DFT-r2SCAN predicts that the (010) surface of Ga2Ge2O7 (space group C2/m) (4.3 Å film) has a conduction band minimum below the vacuum level of 4.3 eV. MS-PBEl predicts that the (010) surface of Hg3S2Te (space group Cc) (19.4 Å film) has a conduction band minimum below the vacuum level of 5.0 eV. r²SCAN+D3(BJ) gives an ultrathin sheet of Pt2PdSe6 (space group P-31m) (1-layer) a conduction band minimum below the vacuum level of 4.6 eV. DFT-HSE06 gives the (11-20) surface plane of SnGeSiO6 (space group P312) (4.8 Å thick) a conduction band minimum below the vacuum level of 5.5 eV.